amorphous Ge25Ga16Se59 was studied in r2SCAN with HSE06's shift (remark: a learned potential made the glass; this method failed a lab check: Tauc gap, between like materials), where its computed Tauc gap equals 1.53 eV.
Within r2SCAN with HSE06's shift, amorphous As40Ge15Te45 (remark: a learned potential made the glass; this method failed a lab check: Tauc gap, between like materials) is found to have a computed Tauc gap of 0.705 eV.